| Formula | Symmetry | Method | Volumetric mass density [g/cc] | ΔE vs. competing phases [meV per atom] |
|---|---|---|---|---|
| Ir2Ti6CdSr7O24 | P2, No. 3 | DFT-HSE06 | 6.28 | 27 |